DFT results

Formula & Space group & Theory & d(log moment)/d(log volume) & Hydrostatic bulk modulus [GPa] \\
\hline
Bi1 La6 S4 & #63 & r2SCAN+rVV10 & 0.56 & 70.9 \\
Cr1 Se3 & #11 & r2SCAN+rVV10 & 0.39 & 22.6 \\
Nb5VW4 & P4/mmm & r2SCAN & 6.12 & 205 \\
Pd1 Rh1 Sn1 Ti1 & #119 & r2SCAN & 0.66 & 177 \\
Co1 Ni1 Sn2 & #10 & r2SCAN & 5.24 & 115 \\
Ca1 Ni1 Y2 & #123 & r2SCAN & 3.57 & 42.4 \\
Ru3 V2 W1 & #123 & r2SCAN & 4.97 & 286 \\
Ag1 Cu1 Ir1 O4 & #74 & r2SCAN & 1.28 & 122 \\